compound	functional	dopant-induced volume change [Å3]	residual energy following removal of the dopant impurity [eV]	absolute residual ΔV after dopant removal [Å3]
P-doped a-Ti$_{0.33}$(Si,Ge)0.67/Si$_{0.5}$Ge$_{0.5}$ contact (sample 4, dopant on Ge site 5 of the film, next to 3 Ti, 2 Ge and 1 Si)	r²SCAN	-1.46	0.0015	0.27
amorphous Ti$_{0.50}$(Si,Ge)0.50 contact on Si$_{0.5}$Ge$_{0.5}$ (sample 10) with Se next to 3 Ti, 1 Ge and 3 Si atoms at void site 3 of the film	r²SCAN	9.70	0.25	7.2
P_Ge in the film at the a-Ti$_{0.50}$Ge$_{0.50}$/Ge interface (sample 1, site 3, neighbors: 5 Ti, 2 Ge)	r²SCAN	-2.49	0.00	0.023
a-Ni$_{0.50}$Si$_{0.50}$/Si interface model 3 with As_Si in plane 3 (site 1, 4 Si in the first shell)	r²SCAN	2.11	0.00072	0.13
P_Si in the film at the a-Ti$_{0.50}$Si$_{0.50}$/Si interface (sample 4, site 1, neighbors: 1 Ti, 3 Si)	r²SCAN	-2.37	0.00012	0.022
C_Si in the film at the a-Ti$_{0.50}$Si$_{0.50}$/Si interface (sample 18, site 12, neighbors: 8 Ti, 1 Si)	r²SCAN	-29.4	0.00026	0.14
S in a void of the film (site 1, with 1 Ti, 3 Ge and 2 Si as neighbours) at a contact of amorphous Ti0.50(Si,Ge)0.50 on Si0.5Ge0.5, sample 3	r²SCAN	35.2	-0.0010	1.1
a-Ti$_{0.50}$Si$_{0.50}$/Si interface model 26 with As_Si in plane 4 (site 4, 4 Si in the first shell)	r²SCAN	4.25	0.0011	0.27
amorphous Ti$_{0.50}$(Si,Ge)0.50 contact on Si$_{0.5}$Ge$_{0.5}$ (sample 3) with As next to 1 Ti, 4 Ge and 4 Si atoms at void site 1 of the film	r²SCAN	14.8	-0.00025	0.50
Sn dopant occupying Si site 2 in plane 1 of an amorphous Ti$_{0.50}$Si$_{0.50}$ contact to Si (2 Ti and 2 Si nearest neighbors, sample 10)	r²SCAN	5.99	0.00053	0.13
Sn for Si in plane 1 (site 2, with 3 Hf and 3 Si as neighbours) at a contact of amorphous Hf0.50Si0.50 on Si, sample 3	r²SCAN	8.90	0.00014	0.29
Al for Si in the film (site 7, with 7 Ti and 3 Si as neighbours) at a contact of amorphous Ti0.50Si0.50 on Si, sample 6	r²SCAN	2.52	0.00052	0.078
In-doped a-Ti$_{0.50}$(Si,Ge)0.50/Si$_{0.5}$Ge$_{0.5}$ contact sample 10 (dopant on Si site 1, plane 2, coordination: 3 Ge + 1 Si)	r²SCAN	6.36	-0.0019	0.16
S for Si in plane 2 (site 1, with 4 Si as neighbours) at a contact of amorphous Ti0.50Si0.50 on Si, sample 14	r²SCAN	-10.4	0.00047	0.36
Ga-doped a-Ti$_{0.50}$(Si,Ge)0.50/Si$_{0.5}$Ge$_{0.5}$ contact sample 13 (dopant on Si site 1, plane 1, coordination: 2 Ge + 2 Si)	r²SCAN	2.37	0.00044	0.013
Ga for Si in plane 1 (site 2, with 3 Co and 4 Si as neighbours) at a contact of amorphous Co0.50Si0.50 on Si, sample 1	r²SCAN	1.02	8e-05	0.21
Se_Si in the film at the a-Hf$_{0.50}$Si$_{0.50}$/Si interface (sample 4, site 1, neighbors: 3 Hf, 3 Si)	r²SCAN	2.16	0.00075	0.15
Sb_Si in the film at the a-Ti$_{0.33}$Si$_{0.67}$/Si interface (sample 4, site 13, neighbors: 5 Ti, 4 Si)	r²SCAN	9.04	0.0011	0.11
Sn-doped a-Ti$_{0.50}$(Si,Ge)0.50/Si$_{0.5}$Ge$_{0.5}$ contact sample 13 (dopant on Si site 1, plane 3, coordination: 1 Ge + 3 Si)	r²SCAN	10.4	0.00018	0.014
a-Ni$_{0.50}$Si$_{0.50}$/Si interface model 4 with Ga_Si in plane 2 (site 3, 4 Si in the first shell)	r²SCAN	-0.276	0.0021	0.18
a-Ti$_{0.50}$Si$_{0.50}$/Si interface model 26 with B_Si in plane 5 (site 1, 4 Si in the first shell)	r²SCAN	-12.1	0.0022	0.12
Ga_Si in the film at the a-Ti$_{0.50}$Si$_{0.50}$/Si interface (sample 6, site 7, neighbors: 7 Ti, 3 Si)	r²SCAN	2.61	0.00024	0.23
B substituting for Ge in the film of an amorphous Ti$_{0.50}$(Si,Ge)0.50 contact on Si$_{0.5}$Ge$_{0.5}$ (site 1, 5 Ti and 1 Ge neighbors, sample 13)	r²SCAN	0.877	6e-05	0.045
Al_Ge at the a-Ti$_{0.50}$(Si,Ge)0.50/Si$_{0.5}$Ge$_{0.5}$ interface (wide sample 3, plane 1, site 7, neighbors: 3 Ti, 2 Ge, 1 Si)	r²SCAN	-0.722	0.00014	0.35